- tetragonal dicobalt boride (I4/mcm): r2SCAN E$_f$ -0.20 eV per atom
- orthorhombic Mg1 O5 V2 (Cmcm): PBEsol+SOC net spin moment 0.25 Bohr magnetons per atom
- monoclinic As1 Ga3 In3 Sb5 (Pm): HSE06 mean distance between the antimony site and the 4 closest atoms 2.749 angstrom
- tetragonal Hf1 O6 Ti1 Zr1 (I4mm): r2SCAN (remark: doubtful) orientationally averaged effective hole mass (harmonic average) 0.649 m_e
- tetragonal Pt3 Sb4 Sr2 Zr1 (P$\bar{4}$m2), biaxially strained by -2.4% in the (001) plane: TM electronic density of states near the Fermi level (within about 0.2 eV) 0.462 states/eV per atom, avg. in-plane stress (+ = tension) -2.474 GPa
- La10Ag8ZnCu (I4/mmm): BEEF-vdW electronic density of states near the Fermi level (within about 0.4 eV) 1.169 states/eV per atom
- orthorhombic Cs1 H4 Mg1 Rb1 (Cmcm): PET-OMat-S (machine-learned potential) bulk modulus 17 GPa
- PNO2H6 (C2/m): LDA theoretical bandgap 0.00 eV
- hexagonal Al3 Co1 (P6$_3$/mmc), +1.5% [0001] uniaxial strain: HSE06 volume 13.8 Å3/atom
- rhombohedral Cd1 Mg3 O7 Zn3 (R3m), +2.4% equibiaxial strain in (0001), other strain components zero: r2SCAN mean nearest-neighbour (NN) spacing 2.002 angstrom, minimum distance from O to its nearest neighbors 1.969 angstrom, longest O–X distance (X = first-shell neighbor) 2.243 angstrom
- monoclinic Ga1 In3 S1 Se3 (Cm), biaxially strained by +1% in the (100) plane: v2-sregTM theoretical lowest direct bandgap 0.783 eV
- orthorhombic Ga2 Mn1 O8 Sb1 (Cmmm): LDA net spin moment 0.17 Bohr magnetons per atom
- HfSnPtTe6 (P3m1), at 4.5 GPa: TM electronic density of states near the Fermi level (within about 0.2 eV) 0.386 states/eV per atom
- monoclinic Bi1 Cu2 Te4 Y1 (P2/m): PBEsol (remark: doubtful) orientationally averaged effective hole mass (harmonic average) 0.480 m_e
- trigonal B2 Hf3 N1 (P$\bar{3}$m1), +1.2% [0001] uniaxial strain: r2SCAN average strain perpendicular to the loading direction -0.292 %
- tetragonal Pt1 V1 (P4/mmm): RPA@r2SCAN E$_f$ -0.61 eV per atom